Calculations on Ti8Nb in P6/mmm with r²SCAN+rVV10 yield a density of 5.10 g/cm³, an energy above the lowest-energy combination of other phases of 32 meV atom⁻¹, an atomization energy per atom of 5.09 eV per atom and a DOS at the Fermi level of 0.90 per eV per atom. Calculations on MnGaSnO5 in Pnnm with r²SCAN+U yield a density of 4.77 g/cm³ and an energy above the lowest-energy combination of other phases of 168 meV atom⁻¹. With r2SCAN, we obtain for Fe3Pt4Ga in P4/mmm a density of 14.97 g/cm³, an energy above the lowest-energy combination of other phases of 24 meV atom⁻¹, an atomization energy per atom of 5.34 eV per atom and a DOS at the Fermi level of 0.48 per eV per atom. Calculations on Cu3AsSeS3 in Cm with r2SCAN yield a density of 4.84 g/cm³, an energy above the lowest-energy combination of other phases of 33 meV atom⁻¹, an atomization energy per atom of 3.50 eV per atom and a DOS at the Fermi level of 0.09 per eV per atom.